{"formula": "RbHgAsCl6", "sg": "P312", "xc": "r²SCAN+rVV10", "mean net atomic charge of Rb from Bader analysis [e]": 0.88, "mean net atomic charge of Hg from Bader analysis [e]": 0.98, "mean net atomic charge of As from Bader analysis [e]": 1.37, "mean net atomic charge of Cl from Bader analysis [e]": -0.54}
{"formula": "TaRb2OCl5", "sg": "#107", "xc": "r²SCAN+rVV10", "ab-plane effective electron mass [m_e]": 1.1}
{"formula": "SnInRh2Sr", "sg": "#129", "case": "Mössbauer signal from 119Sn nuclei", "xc": "r2SCAN", "Sn Mössbauer isomer shift with respect to CaSnO3 or SnO2 [mm/s]": 1.71, "nuclear quadrupole splitting of Sn [mm/s]": 0.64, "Vzz(Sn) [×10²¹ V/m²]": -7.72, "EFG asymmetry parameter η at the Sn site": 0.00}
{"formula": "UTl3S4", "sg": "#65", "xc": "r²SCAN+rVV10", "elastic constant C11 [GPa]": 56.8, "elastic constant C12 [GPa]": 27.8, "elastic constant C13 [GPa]": 35.7, "elastic constant C22 [GPa]": 56.7, "elastic constant C23 [GPa]": 16.9, "elastic constant C33 [GPa]": 73.2}
{"formula": "ZnLa2BaO5", "sg": "#140", "xc": "r2SCAN", "Ba 5p electron count per atom (filled states)": 5.9, "occupied Ba 5p band centre relative to the VBM [eV]": -11.12, "La 5d electron count per atom (filled states)": 1.2, "occupied La 5d band centre relative to the VBM [eV]": -2.24, "La 4f electron count per atom (filled states)": 0.2, "occupied La 4f band centre relative to the VBM [eV]": -1.37}
{"formula": "Au4SnSb", "sg": "P1", "xc": "r2SCAN", "atomic volume [Å3/atom]": 22.3}
{"formula": "PbCaRb2Cl6", "sg": "#14", "xc": "r²SCAN shifted to the HSE06 gap + spin-orbit coupling", "photon energy at which the direct absorption coefficient reaches 1 μm⁻¹ [eV]": 4.57, "computed absorption onset energy minus bandgap [eV]": 0.06, "photon energy at which the direct absorption coefficient reaches 10 μm⁻¹ [eV]": 4.61, "direct optical absorption coefficient α at λ = 589 nm [per μm]": 0.00, "η_max of an ideal 0.5 μm thick solar cell (direct transitions only) [%]": 0.0}
{"formula": "Np2LiNa3S6", "sg": "#12", "xc": "r2SCAN", "average electron effective mass [m_e]": 11.00}